First-principles data

rev-vdW-DF2 run on Si(111), with one H on each top Si atom, band of the Si-H stretch of SiH bonded to three Si (4 modes per cell) at the reacting site before the step Si-H* + MoO2Cl2 → Si-MoO2Cl* + HCl, 1.2 nm² cell finished: harmonic wavenumber (intensity-weighted mean) = 2073 cm-1
PBEsol run on amorphous SiO₂ surface with 4.1 OH groups per nm², band of the O-H stretch of hydrogen-bonded OH bonded to Si (the lower in wavenumber of 2 such; one mode per cell), in-plane cell area of 1.5 nm² (remark: such values missed their lab check in r2SCAN+rVV10; one small patch, and a learned potential made the glass) finished: harmonic wavenumber = 3168 cm-1